Simulation summary

1. ordered AlP₀.₄As₀.₂Sb₀.₄ [R3m, no. 160], 21% unlike-species pairs, R3m ordering: PBEsol relative energy taking the R3m atomic ordering with 29% unlike-species pairs as zero -0.255 meV per atom